DFT results

1. SnSTe (P21/m): HSE03+SOC (remark: doubtful: it includes the strain energy of another functional's geometry) total-energy difference E − E_P2/m 11.27 meV/atom